First-principles data

- In3Ga2As5 [C2], (100) surface, 18.7 Å film: MACE-MPA-0 (machine-learned potential) surface energy σ 0.74 J m-2
- monoclinic yttrium scandium indium nitride YScIn<sub>2</sub>N<sub>4</sub> [P2<sub>1</sub>/m, no. 11], (010) surface, 8.3 Å thin film: SevenNet-l3i5 (machine-learned potential) surface energy σ 1.64 J m-2
- tetragonal WMoAl<sub>2</sub> intermetallic [P4mm, no. 99], (110) surface, 6.8 Å thin film: PET-OMAD-S (machine-learned potential) surface energy σ 2.18 J m-2
- In4PAs3 [R-3m], (11-20) surface, 9.9 Å film: GGA-PBEsol surface energy σ 0.66 J m-2
- W2Al5 [P4/mbm], (100) surface, 13.7 Å film: GGA-PBEsol surface energy σ 2.27 J m-2
- hexagonal lanthanum gold germanide LaAuGe [P-6m2, no. 187], (11-20) surface, 4.4 Å thin film: PET-MAD-S 1.6 (machine-learned potential) surface energy σ 1.19 J m-2
- CrMo2CN2 [P-6m2], (11-20) surface, 7.0 Å film: PET-OMat-S (machine-learned potential) surface energy σ 2.57 J m-2
- orthorhombic cesium lead chloride CsPb<sub>2</sub>Cl<sub>5</sub> [Immm, no. 71], (100) surface, 10.8 Å thin film: HSE surface energy σ 0.17 J m-2
- tetragonal Y<sub>4</sub>CSn<sub>2</sub> [I4/mmm, no. 139], (100) surface, 11.8 Å thin film: HISS (remark: doubtful: it includes the strain energy of another functional's geometry) surface energy σ 1.26 J m-2
- monoclinic magnesium molybdenum nitride Mg<sub>3</sub>MoN<sub>4</sub> [C2/m, no. 12], (100) surface, 9.0 Å thin film: r2SCAN+D3(BJ) surface energy σ 0.95 J m-2
- tetragonal ScTi<sub>4</sub>Rh<sub>5</sub> intermetallic [P4/mmm, no. 123], (110) surface, 8.4 Å thin film: HSE12s (remark: doubtful: it includes the strain energy of another functional's geometry) surface energy σ 1.85 J m-2
- tetragonal zirconium titanium carbide Zr<sub>4</sub>TiC<sub>5</sub> [I4/mmm, no. 139], (110) surface, 9.2 Å thin film: r2SCAN+SOC surface energy σ 1.65 J m-2